We ran r2SCAN with HSE06 band edges + a polaron self-interaction correction on a scandium atom occupying a zirconium lattice site (ScZr) in zircon (ZrSiO4) (optimal growth conditions for doping, Sc at -8.22 eV and Zr at -9.29 eV on a chemical-potential scale where the pure elements are 0) (remark: not checked against measurements) and found that its formation energy with Fermi level at valence band top (charge 0) is 2.17 eV.
When a lead atom occupying a zinc lattice site (PbZn) in dizinc stannate (Zn2SnO4) in P4122, no. 91 (4c site, 4 O neighbors, mean distance 1.99 Å, chemical potentials giving the lowest formation energy: Δμ(Pb) = -1.48 eV, Δμ(Zn) = -2.18 eV (elemental references)) is calculated with r2SCAN with HSE06 band edges (remark: not checked against measurements), the formation energy with Fermi level at valence band top (charge +2) is -2.25 eV, the formation energy with Fermi level at valence band top (charge +1) is -0.75 eV, the formation energy with Fermi level at valence band top (charge 0) is 1.20 eV and the formation energy with Fermi level in mid gap is 0.89 eV.
We ran r2SCAN+rVV10 with HSE06 band edges on P on W's site in 2H-WSe2 in P63/mmc (in the growth that favours it most, with chemical potentials relative to the elements of -0.17 eV for P and -1.83 eV for W) (remark: the defect may not keep this charge in a larger cell; not checked against measurements) and found that its formation energy with Fermi level at valence band top (charge +1) is 2.78 eV.
When a substitutional rhenium dopant (ReGe) in germanium (Ge) (optimal growth conditions for doping, Re at 0 eV and Ge at 0 eV on a chemical-potential scale where the pure elements are 0) is calculated with r2SCAN with HSE06 band edges + a hydrogenic model with r2SCAN's band mass (remark: an unsure finite-size correction; not checked against measurements), the formation energy with Fermi level at valence band top (charge 0) is 3.04 eV.
When interstitial Ni in rutile SnO2 in P42/mnm (in the growth that favours it most, with chemical potentials relative to the elements of 0 eV for Ni) is calculated with r2SCAN with HSE06 band edges (remark: a lower state may be missing; the defect may not keep this charge in a larger cell; an unsure finite-size correction; not checked against measurements), the formation energy with Fermi level at valence band top (charge +4) is -4.21 eV.
We ran r2SCAN with HSE06 band edges on the silicon interstitial (Si_i) in alpha-aluminum(III) oxide in R-3c, no. 167 (under the most favourable growth conditions for the dopant, Δμ_Si = 0 eV relative to the elemental phase) (remark: a lower state may be missing; not checked against measurements) and found that its formation energy with Fermi level at valence band top (charge +2) is -1.13 eV, its formation energy with Fermi level at valence band top (charge +1) is 5.15 eV, its formation energy with Fermi level at valence band top (charge 0) is 11.04 eV, its formation energy with Fermi level at valence band top (charge -2) is 25.24 eV and its formation energy with Fermi level at valence band top (charge -3) is 33.88 eV.
When the ruthenium interstitial (Ru_i) in wurtzite beryllium monoxide (chemical potentials referenced to the elemental phases) is calculated with HSE06 (remark: a lower state may be missing; a hybrid suits this metal reservoir poorly; not checked against measurements), the formation energy with Fermi level at valence band top (charge 0) is 12.83 eV, the formation energy with Fermi level at valence band top (charge -1) is 19.17 eV, the formation energy with Fermi level at valence band top (charge -2) is 26.18 eV and the formation energy with Fermi level at valence band top (charge -4) is 43.03 eV.
We ran r2SCAN with HSE06 band edges on a gadolinium atom occupying an aluminum lattice site (GdAl) in CuAu-I Ga0.5Al0.5As (alloy with ordered site occupancies, growth conditions best suited to forming the defect, μ_Gd − μ_Gd(elemental) = -2.7 eV, μ_Al − μ_Al(elemental) = -0.34 eV) (remark: the defect may not keep this charge in a larger cell; the guest's 4f shell is frozen; not checked against measurements) and found that its formation energy with Fermi level at valence band top (charge -1) is 4.76 eV.
We ran r2SCAN+rVV10 with HSE06 band edges on P on Mo's site in 2H-MoTe2 in P63/mmc (in the growth that favours it most, with chemical potentials relative to the elements of -0.53 eV for P and -0.92 eV for Mo) (remark: not checked against measurements) and found that its formation energy with Fermi level at valence band top (charge +1) is 2.39 eV, its formation energy with Fermi level at valence band top (charge 0) is 2.68 eV, its formation energy with Fermi level at valence band top (charge -1) is 3.35 eV, its formation energy with Fermi level at valence band top (charge -2) is 4.58 eV, its formation energy with Fermi level at valence band top (charge -3) is 6.08 eV and its formation energy with Fermi level in mid gap is 2.68 eV.
When Co on Zn's site in zinc-blende ZnSe in F-43m (in the growth that favours it most, with chemical potentials relative to the elements of 0 eV for Co and -1.05 eV for Zn) is calculated with r2SCAN with HSE06 band edges (remark: not checked against measurements), the formation energy with Fermi level at valence band top (charge 0) is 0.04 eV, the formation energy with Fermi level at valence band top (charge -1) is 2.26 eV and the formation energy with Fermi level in mid gap is 0.04 eV.
We ran r2SCAN with HSE06 band edges on a gallium atom occupying a zirconium lattice site (GaZr) in ordered Hf0.5Zr0.5O2 in Cmmm, no. 65 (optimal growth conditions for doping, Ga at -3.57 eV and Zr at -9.04 eV on a chemical-potential scale where the pure elements are 0) (remark: the host itself is unstable; the chemical potentials are unsure; not checked against measurements) and found that its formation energy with Fermi level at valence band top (charge +2) is 1.72 eV, its formation energy with Fermi level at valence band top (charge +1) is 2.02 eV, its formation energy with Fermi level at valence band top (charge -1) is 2.92 eV and its formation energy with Fermi level in mid gap is 0.27 eV.
We ran r2SCAN with HSE06 band edges on Cl on O's site in rhombohedral LaAlO3 in R-3c (in the growth that favours it most, with chemical potentials relative to the elements of -3.44 eV for Cl and -5.45 eV for O) (remark: not converged with the cell's size; not checked against measurements) and found that its formation energy with Fermi level at valence band top (charge +1) is -0.31 eV and its formation energy with Fermi level in mid gap is 2.35 eV.